ωB97X-D3(BJ) run on gaseous MnCp(CO)2(OH2), name: aquadicarbonyl(cyclopentadienyl)manganese finished: shortest center-to-ligand Mn-C distance = 1.788 Å, largest Mn–C separation between centre and ligand = 2.167 Å, center-to-ligand Mn-O separation = 2.149 Å, angle between two Mn–C bonds = 93 °, angle subtended at Mn by C and the cyclopentadienyl ring centre = 123 °, angle subtended at Mn by C and O = 96 °